{"formula": "Ba2CuGa7", "sg": "Cmm2", "case": "Ge_Ga center (site 1 of 5), 1 in 21", "xc": "DFT-PBEsol", "remark": "doubtful", "electronic density of states near the Fermi level (within about 0.4 eV) [states/eV per atom]": 0.334}
{"formula": "Hf3TaS4Se4", "sg": "Cm", "case": "neutral Se vacancy (site 4 of 4), 24-atom cell", "xc": "rVV10", "electronic density of states near the Fermi level (within about 0.4 eV) [states/eV per atom]": 0.480}
{"formula": "In2GaTe2Se", "sg": "I4mm", "case": "neutral V_Te center (next to 1 Ga and 5 In), 30-atom cell", "xc": "DFT-PBEsol", "electronic density of states near the Fermi level (within about 0.4 eV) [states/eV per atom]": 0.374}
{"formula": "CmO2", "sg": "Fm-3m", "case": "Y_Cm center, 1 in 8", "xc": "hybrid DFT (HSE06)", "remark": "doubtful", "electronic density of states near the Fermi level (within about 0.4 eV) [states/eV per atom]": 0.225, "spin polarisation of the electronic states near the Fermi level [%]": 100}
{"formula": "BaLaZr2N5", "sg": "P4/mmm", "xc": "TASK", "electronic density of states near the Fermi level (within about 0.4 eV) [states/eV per atom]": 0.549}
{"formula": "Ba2Rh", "sg": "P42/mnm", "case": "neutral Ba interstitial, 24-atom cell", "xc": "hybrid DFT (HSE06)", "electronic density of states near the Fermi level (within about 0.4 eV) [states/eV per atom]": 0.638}
{"formula": "Mn2PdN", "sg": "C2/m", "case": "O_N center, 1 in 8", "xc": "DFT-PBEsol", "electronic density of states near the Fermi level (within about 0.4 eV) [states/eV per atom]": 0.684, "spin polarisation of the electronic states near the Fermi level [%]": 0.78, "total spin magnetic moment of the cell [μ_B]": 0.956, "maximum site-projected spin moment [μ_B]": 2.895}
{"formula": "ScV2AlO6", "sg": "R3", "xc": "DFT-PBEsol", "electronic density of states near the Fermi level (within about 0.4 eV) [states/eV per atom]": 0.463, "spin polarisation of the electronic states near the Fermi level [%]": 98.55, "maximum site-projected spin moment [μ_B]": 1.597}
{"formula": "CaZn2", "sg": "P63/mmc", "xc": "DFT (LDA)", "electronic density of states near the Fermi level (within about 0.4 eV) [states/eV per atom]": 0.467}
{"formula": "Nb2Al", "sg": "I4/mcm", "xc": "DFT-PBEsol", "electronic density of states near the Fermi level (within about 0.4 eV) [states/eV per atom]": 0.725}
{"formula": "Hf2GeSb", "sg": "P63/mmc", "case": "neutral Ge_Hf center, 32-atom cell", "xc": "HISS", "electronic density of states near the Fermi level (within about 0.4 eV) [states/eV per atom]": 0.339}
{"formula": "CsTcCl6", "sg": "R-3m", "case": "neutral Tc interstitial, 32-atom cell", "xc": "rMS-RPBEl", "electronic density of states near the Fermi level (within about 0.4 eV) [states/eV per atom]": 0.972}
{"formula": "Ge7C", "sg": "P-43m", "xc": "DFT-PBEsol", "electronic density of states near the Fermi level (within about 0.4 eV) [states/eV per atom]": 0.121}
{"formula": "Y6FeIn2", "sg": "P-62m", "xc": "DFT (r2SCAN)", "electronic density of states near the Fermi level (within about 0.4 eV) [states/eV per atom]": 0.814, "spin polarisation of the electronic states near the Fermi level [%]": 26.09, "maximum site-projected spin moment [μ_B]": 2.282}
{"formula": "Hf2Zr2NbS10", "sg": "P3m1", "xc": "rVV10", "electronic density of states near the Fermi level (within about 0.4 eV) [states/eV per atom]": 0.237}
{"formula": "ZrNi3Zn2", "sg": "P-3m1", "xc": "r2SCAN+rVV10", "electronic density of states near the Fermi level (within about 0.4 eV) [states/eV per atom]": 0.612}
{"formula": "Ti2Ru5Al3", "sg": "P-1", "case": "Cd_Al center (site 1 of 2), 1 in 9", "xc": "DFT-PBEsol", "electronic density of states near the Fermi level (within about 0.4 eV) [states/eV per atom]": 0.662}
{"formula": "TiNbWN3", "sg": "P3m1", "case": "neutral N vacancy (next to 3 Nb and 3 Ti), 24-atom cell", "xc": "DFT (r2SCAN)", "electronic density of states near the Fermi level (within about 0.4 eV) [states/eV per atom]": 0.363}
{"formula": "Nb11W", "sg": "Immm", "case": "neutral V_Nb center (site 5 of 5), 36-atom cell", "xc": "DFT-PBEsol", "electronic density of states near the Fermi level (within about 0.4 eV) [states/eV per atom]": 1.251}
{"formula": "Ba3Sc2TaO9", "sg": "P-3m1", "case": "neutral Sc vacancy, 30-atom cell", "xc": "r2SCAN+SOC", "electronic density of states near the Fermi level (within about 0.4 eV) [states/eV per atom]": 0.863}
{"formula": "Pt3Ag3Te8", "sg": "R-3m", "xc": "r2SCAN-L", "electronic density of states near the Fermi level (within about 0.4 eV) [states/eV per atom]": 0.528}
{"formula": "WRu2Ga", "sg": "P4/mmm", "case": "Sn_Ga center, 1 in 8", "xc": "r2SCAN+SOC", "electronic density of states near the Fermi level (within about 0.4 eV) [states/eV per atom]": 0.609}
{"formula": "D022 TaAl3", "xc": "r2SCAN+SOC", "electronic density of states near the Fermi level (within about 0.4 eV) [states/eV per atom]": 0.165}
{"formula": "VCo3Si5", "sg": "I-4m2", "case": "Ni_Co center (next to 8 Si), 1 in 12", "xc": "HSEsol+SOC", "electronic density of states near the Fermi level (within about 0.4 eV) [states/eV per atom]": 0.243}